Calculated properties

Compound  Case  Functional  Remark  E$_B$ for H relative to H_i 7.6 Å into a-HfSiO$_4$ (E$_F$ at Si VBM, E$_B$ > 0 bound) [eV]  E$_{bind}$(H) referenced to H interstitial 7.6 Å deep in a-HfSiO$_4$, E$_F$ = (E$_V$ + E$_C$)/2 of Si, positive for binding [eV]  Hydrogen binding energy relative to the interstitial 7.6 Å inside amorphous HfSiO$_4$, with the Fermi level at the silicon conduction band minimum (positive if bound) [eV]
O vacancy with added H near the HfSiO$_4$/Si(001) interface  located 0.4 Å into the amorphous HfSiO$_4$ film from interface 1, the upper (001) silicon surface  r²SCAN  one site in one model; not checked against measurements  1.08  0.91  0.15